Simulation summary

CdS (cadmium sulphide) in Pmmn, #59, As$_\text{S}$ (site 1 of 2), site fraction 1/12
functional: hybrid DFT (HSE06)
remark: doubtful: it includes the strain energy of another functional's geometry
substitution energy: 2.51 eV

Mg$_2$Rh$_6$C in Fm-3m, #225, P$_\text{C}$, site fraction 1/4
functional: DFT (PBEsol)
substitution energy: -1.13 eV

Zn$_4$HfSnO$_8$ in P2/m, #10, N$_\text{O}$ (next to 2 Sn and 2 Zn), site fraction 1/16
functional: SevenNet-l3i5 (machine-learned potential)
substitution energy: 4.13 eV

Ag$_3$AsS$_4$ (silver thioarsenate) in Pmn2$_1$, #31, Br$_\text{S}$ (site 1 of 3), site fraction 1/16
functional: MACE-MPA-0 (machine-learned potential)
substitution energy: -0.45 eV

YPd$_2$Al in P6$_3$/mmc, #194, Cd$_\text{Al}$, site fraction 1/8
functional: AM05
remark: doubtful: it includes the strain energy of another functional's geometry
substitution energy: 0.96 eV

arsenopyrite-type iridium pernitride, As$_\text{N}$ (site 1 of 2), site fraction 1/32
functional: DFT (PBEsol)
remark: doubtful: the cell isn't fully relaxed
substitution energy: 2.36 eV

NiB$_2$SiO$_6$ in R-3, #148, Fe$_\text{Ni}$, site fraction 1/7
functional: r2SCAN+rVV10
remark: doubtful: the run may have ended in a false, metastable or unconverged electronic or spin state
substitution energy: 0.21 eV

ordered Sn$_{0.375}$Ge$_{0.625}$Se$_{0.125}$Te$_{0.875}$ in P1, #1, Al$_\text{Ge}$ (site 5 of 5), site fraction 1/10
functional: MS1
remark: doubtful: it includes the strain energy of another functional's geometry
substitution energy: -0.19 eV

In$_5$S$_8$ in I-4m2, #119, Cd$_\text{In}$ (4-fold site), site fraction 1/10
functional: PET-OMAD-S (machine-learned potential)
substitution energy: 1.19 eV

Ti$_3$TaGa$_2$C$_2$ in P3m1, #156, Si$_\text{C}$ (next to 6 Ti), site fraction 1/8
functional: DFT (PBEsol)
substitution energy: 3.48 eV

Sc$_3$Si$_2$ in P4/mbm, #127, As$_\text{Si}$, site fraction 1/12
functional: vdW-DF3-opt2
remark: doubtful: it includes the strain energy of another functional's geometry
substitution energy: -0.94 eV

SrSnO3 in Imma, K substituting for Sr, 1 in 6
functional: PET-OMat-S (machine-learned potential)
substitution energy: 4.29 eV

KInCl$_3$ in R3, #146, Ga$_\text{In}$ (site 1 of 2), site fraction 1/8
functional: DFT (r2SCAN)
substitution energy: 0.43 eV

PdAu$_2$In in I-4m2, #119, Zn$_\text{In}$, site fraction 1/8
functional: DFT (r2SCAN)
substitution energy: 0.17 eV

TiMo$_5$Al$_2$ in P-4m2, #115, Cd$_\text{Al}$, site fraction 1/8
functional: DFT (PBEsol)
substitution energy: 2.19 eV

Mg$_2$SnZnO$_4$ in Pmm2, #25, Au$_\text{Zn}$, site fraction 1/4
functional: rVV10
remark: doubtful
substitution energy: 1.88 eV

Pt$_5$Pd$_2$Zn in I4/mmm, #139, Ir$_\text{Pt}$ (next to 8 Pt and 4 Zn), site fraction 1/25
functional: DFT (PBEsol)
substitution energy: 0.44 eV

A15 Mo$_3$Al in Pm-3n, #223, Li$_\text{Mo}$, site fraction 1/24
functional: DFT (PBEsol)
substitution energy: 2.07 eV

V$_5$Mn$_6$Ga in C2/m, #12, Sn$_\text{V}$ (site 2 of 3), site fraction 1/10
functional: MACE-MPA-0 (machine-learned potential)
substitution energy: 1.61 eV

ordered Mg$_{0.25}$Cd$_{0.25}$Zn$_{0.5}$O in I-4, #82, P$_\text{O}$, site fraction 1/16
functional: SevenNet-l3i5 (machine-learned potential)
substitution energy: 4.29 eV

fischesserite (Ag$_3$AuSe$_2$), Sb$_\text{Se}$, site fraction 1/8
functional: WC
remark: doubtful: it includes the strain energy of another functional's geometry
substitution energy: 0.73 eV

Y$_2$CoS$_2$Te$_2$O$_{14}$ in P-1, #2, Hf$_\text{Y}$, site fraction 1/4
functional: DFT (r2SCAN)
remark: doubtful
substitution energy: 2.05 eV

Ba$_2$SnTiO$_6$ in Fm-3m, #225, Sc$_\text{Ti}$, site fraction 1/4
functional: DFT (r2SCAN)
remark: doubtful
substitution energy: 1.49 eV

AgIn in P6/mmm, #191, Pb$_\text{Ag}$, site fraction 1/18
functional: r2SCAN+SOC
remark: doubtful: it includes the strain energy of another functional's geometry
substitution energy: 1.14 eV